With r2SCAN+rVV10, we obtain for melt-quenched amorphous Hf0.57Al0.36Zr0.07O1.82 (remark: a learned potential made the glass) a density of 7.283 g/cm³, a modulus of elasticity in tension of 149.774 GPa, an average cation coordination number of 5.810, an average bond length of 2.025 Å and a formation energy per atom of -3.549 eV/atom.